DFT results

MnGa5 (I4/mcm), Zn incorporated on the Ga sublattice (Zn_Ga) (9-fold site), substituted fraction x = 1/20; r2SCAN+rVV10 (remark: doubtful: it includes the strain energy of another functional's geometry); substitution energy 0.23 eV
CuAl7 (Cm), In incorporated on the Al sublattice (In_Al) (next to 8 Al and 4 Cu), substituted fraction x = 1/42; PET-OMAD-S (machine-learned potential); substitution energy 0.56 eV
delta′-Ti2N (I41/amd), As incorporated on the Ti sublattice (As_Ti), substituted fraction x = 1/20; vdW-DF2 (remark: doubtful: it includes the strain energy of another functional's geometry); substitution energy 3.07 eV
2H-CuAlO2, Fe incorporated on the Al sublattice (Fe_Al), substituted fraction x = 1/8; DFT-PBEsol; substitution energy 5.16 eV